Within vdW-DF, CdHgI4 (P-4m2) is found to have a bulk modulus of 10 GPa. Within r²SCAN, La2ScAlO6 (I4/m, tetragonal) is found to have a hole mass (harmonic mean over directions) of 1.013 m_e.